- porous methylated silica glass (SiCOH) containing two CH3 groups per three Si (modeled by Si27C18O45H54), reaction Si-O + H2O → Si-OH + H-O of one molecule with one Si-O bond, at one 1.62 Å bond picked as typical, with the attacked Si bonded to 3 O and 1 C, and the leaving O to 2 Si at an angle of 141° to the bond: rev-vdW-DF2 on r²SCAN+rVV10 geometries (remark: not checked against measurements; the glass is a bond-switching model) energy of the molecular precursor state relative to the gas-phase molecule plus the empty glass -0.33 eV
- a-SiCN:H (39 at.% H, Si36N22C28H54), reaction Si-N + HF → Si-F + H-N of one molecule with one Si-N bond, at one 1.73 Å bond picked as typical, with the attacked Si bonded to 1 H and 3 N, and the leaving N to 3 Si at angles of 100° and 131° to the bond: PBE0-D3(BJ) on r²SCAN+rVV10 geometries (remark: not checked against measurements; the glass is a bond-switching model) energy of the molecular precursor state relative to the gas-phase molecule plus the empty glass -0.51 eV